Computed values

Formula; Space group; System; Functional; Remark; Result
tetragonal K3CdH5 (potassium cadmium hydride); I4/mcm, No. 140; -; DFT (PBEsol); -; formation energy -0.19 eV per atom
monoclinic NbW2MoS8 (niobium tungsten molybdenum sulfide); Pm, No. 6; nanosheet, 1L; r²SCAN+D3(BJ); -; density of states within about 0.2 eV of the Fermi level 0.273 states/eV per atom
monoclinic Sr3YIr8 intermetallic; Cm, No. 8; neutral helium in an interstitial position (He_i), 36-site supercell, all Δμ = 0 relative to the elemental phases; r²SCAN+SOC; doubtful: it includes the strain energy of another functional's geometry; formation energy 2.69 eV
Ir3Ni; Fmmm; -; optB88-vdW; -; density of states within about 0.4 eV of the Fermi level 1.216 states/eV per atom
trigonal HfZrVS6 (hafnium zirconium vanadium sulfide); P312, No. 149; nanosheet, N = 2 layers; rVV10; -; "mean distance to the nearest neighbour 2.455 Å; height between the outermost atoms 8.636 Å; mean spacing of the layers 5.741 Å"
trigonal Nb10Si6C; P-31m, No. 162; neutral niobium-site vacancy (V_Nb) (site 3 of 3), 34-atom host supercell; HSE12; -; density of states within about 0.4 eV of the Fermi level 0.319 states/eV per atom
hexagonal BaCeN2 (barium cerium nitride); P63/mmc, No. 194; (11-20)-oriented surface, 7.3 Å thin film; hybrid DFT (HSE06); -; "mean distance to the nearest neighbour 2.293 Å; distance between the film's outermost nuclei 6.316 Å; shortest distance between two atoms 2.144 Å"
ST12 Ge; -; bromine substitutional (Br_Ge) (site 1 of 2), site fraction 1/48; DFT (r2SCAN); -; "computed gap between filled and empty levels 0.000 eV; computed widest gap near the Fermi level 0.201 eV"
orthorhombic SnClBr; Pnma, No. 62; neutral bromine-site vacancy (V_Br), 24-atom host supercell; r²SCAN+rVV10; -; "net spin moment of the cell 1 μB; largest spin moment on one atom 0.140 μB"
Sn2GeSi11; Cm; -; hybrid DFT (HSE06); -; "computed widest gap near the Fermi level 0.591 eV; computed gap between filled and empty levels 0.591 eV"
tetragonal Zr2Ni2GaSb (zirconium nickel gallium antimonide); I-42d, No. 122; -; MACE-MPA-0 (machine-learned potential); without LO-TO splitting; highest zone-center phonon 243 cm⁻¹
Cu2HgSiS2Se2; Fmm2; (110) surface, 13.9 Å film; rMS-RPBEl; -; ionization energy 5.34 eV